First-principles data

compound & space group & case & functional & result \\
\hline
La2AsTe & P4/mmm & (110) surface, 9.4 Å film & r²SCAN+SOC & calculated band gap 0.0 eV \\
Cu2Nb (11-20) surface & P6/mmm, #191 & 10.6 Å slab & WC & density of states within about 0.2 eV of the Fermi level 0.745 states/eV per atom \\
stannite SnHgCu2Se4 & - & I substituting for Se (I_Se), 1/16 substitution & r2SCAN meta-GGA & calculated gap between filled and empty levels 0.000 eV \\
IrAsTe & P213, #198 & - & HISS & calculated band gap 1.8 eV \\
NiPdCoFe (110) surface & P4mm, #99 & 7.2 Å slab & GGA-PBEsol & density of states within about 0.2 eV of the Fermi level 0.964 states/eV per atom; spin polarisation near the Fermi level -68.91 %; largest spin moment on one atom 3.045 μB \\
RuMn2Nb3 & P4/mmm, #123 & - & GGA-PBEsol & density of states within about 0.4 eV of the Fermi level 0.901 states/eV per atom \\
Ir5Rh4 & Immm & - & N12 & density of states within about 0.2 eV of the Fermi level 1.126 states/eV per atom \\
YKSiSe2S2 & P21, #4 & - & MACE-MPA-0 (machine-learned potential) & bulk modulus 23 GPa \\